Simulation summary

Calculations on a Se atom (bonded to 2 H, and to Ti of the surface) of intact adsorbed H2Se on clean (001) face of TiSi$_2$ in the C54 structure (coverage 0.64 per nm²) with r2SCAN on r2SCAN+rVV10 geometries (remark: the thin slab distorts; the surface is metastable, as it has a lower form; at best metastable, as a reacted form is lower) yield an initial-state Bader charge of Se (no core hole) of 0.09 e, a Se Bader charge (core-hole state, incl. hole charge) of 0.04 e and an increase in the adsorbate's Bader electron population with the core hole (an overestimate of the charge transfer) of 0.77.